Computed values

clean Si(001)-2×1 with rebonded SB steps, reaction Si3H8(g) → SiH(SiH3)2* + H* (dissociative adsorption) at the two atoms of the upper terrace's last dimer (bare Si and bare Si), 4.73 nm² cell by rev-vdW-DF2//r2SCAN+rVV10 (remark: not checked against measurements; the steps were kept buckled, though a level form with spins is lower in some methods) => ΔE_ads before reaction (negative if bound) -0.82 eV, overall reaction energy, from the separated reactants to the product -2.28 eV
α-cristobalite SiO2(101) with 4.9 F per nm², etch step (*O)SiF3 + H(g) → *OH + SiF3(g) (H• breaking the last Si-O back bond, from the O side; once the site has reacted with 2 HF), 1.63 nm² cell by HSE06-D3(BJ)//r2SCAN+rVV10 (remark: not checked against measurements) => energy of adsorption before reaction (negative = favourable) -0.02 eV, energy of the separated products relative to the separated reactants 0.96 eV, ΔE_rxn (separated reactants → separated products, best site found) 0.83 eV, energy of reaction from infinitely separated reactants to surface-bound products prior to desorption 0.44 eV